Relaxed structures from a DFT study of gaseous MnEt(CO)5; name: pentacarbonyl(ethyl)manganese

They can include metastable forms and fragments. An ion may have rearranged or come apart. Learned potentials proposed many of the starting structures.

The neutral form of MnEt(CO)5 (7 C, 5 H, 1 Mn and 5 O atoms, singlet), relaxed in ωB97X-D3(BJ):
18
pbc="F F F"
Mn 0.131 -0.237 0.923
C 0.045 0.326 -2.195
C -0.701 0.614 -0.893
H 1.081 0.703 -2.174
H -0.454 0.806 -3.056
H 0.095 -0.754 -2.416
H -1.742 0.267 -0.991
H -0.776 1.706 -0.758
C -0.972 -1.657 0.481
O -1.664 -2.494 0.137
C -1.309 0.643 1.701
O -2.207 1.201 2.122
C 1.102 1.339 0.926
O 1.67 2.324 0.852
C 1.494 -1.04 -0.049
O 2.33 -1.535 -0.641
C 0.749 -0.901 2.516
O 1.129 -1.309 3.514

The cation of MnEt(CO)5 (7 C, 5 H, 1 Mn and 5 O atoms, charge +1, doublet), relaxed in ωB97X-D3(BJ):
18
pbc="F F F"
Mn -0.069 -0.371 0.798
C 0.301 0.758 -2.223
C -0.603 0.652 -1.025
H 1.09 1.514 -2.082
H -0.296 1.096 -3.089
H 0.769 -0.196 -2.503
H -1.312 -0.201 -1.059
H -1.135 1.586 -0.806
C -1.216 -1.973 0.856
O -1.856 -2.896 0.915
C -1.427 0.665 1.66
O -2.219 1.296 2.156
C 1.017 1.159 0.709
O 1.667 2.082 0.636
C 1.256 -1.348 -0.167
O 2.055 -1.924 -0.718
C 0.749 -0.819 2.479
O 1.229 -1.078 3.465

The anion of MnEt(CO)5 (7 C, 5 H, 1 Mn and 5 O atoms, charge -1, doublet), relaxed in ωB97X-D3(BJ):
18
pbc="F F F"
Mn 0.19 -0.275 0.8
C 0.182 0.469 -2.271
C -0.663 0.575 -1.001
H 1.177 0.932 -2.141
H -0.292 0.964 -3.144
H 0.36 -0.582 -2.555
H -1.651 0.119 -1.192
H -0.877 1.635 -0.781
C -1.101 -1.537 0.566
O -1.929 -2.314 0.357
C -1.512 0.865 1.866
O -2.118 0.548 2.81
C 1.132 1.289 0.739
O 1.702 2.284 0.614
C 1.448 -1.223 -0.052
O 2.26 -1.854 -0.587
C 0.686 -0.783 2.453
O 1.004 -1.112 3.518
